{"compound": "RhBO3", "space_group": "R-3c", "method": "DFT (r2SCAN)", "compression modulus [GPa]": 230}